First-principles data

monoclinic Zn2Ni2Mn in C2/m, no. 12 by r2SCAN meta-GGA -> resistivity–mean free path product along the worst axis 10.6 ×10⁻¹⁶ Ω m², degree of spin polarization of the current 57 %
tetragonal SnPtNiO6 in P4_2nm, no. 102 by r2SCAN+U -> resistivity–mean free path product along the worst axis 927 ×10⁻¹⁶ Ω m²
tetragonal PdNiGe in P4/nmm, no. 129 by r2SCAN meta-GGA -> resistivity–mean free path product along the worst axis 30.8 ×10⁻¹⁶ Ω m²
orthorhombic AlPd4La in Cmmm, no. 65 by r2SCAN meta-GGA -> resistivity–mean free path product along the worst axis 28.5 ×10⁻¹⁶ Ω m²